Compound, System, Theory, Remark, Transition level above valence band of amorphous InGaZnO4 (+5/+4) [eV]
oxygen-vacancy–sulfur complex near the interface of an amorphous SiO2 film on amorphous InGaZnO4, at a depth of 0.8 Å in amorphous InGaZnO4 from interface 1, HISS, one site in one model; a metastable level in HSE06; the passivant doesn't stay bonded at the defect; includes a wider rearrangement of the stack; an unsure charge correction; its depth differs with its charge; the same calculation in HSE06 missed its lab check, 2.23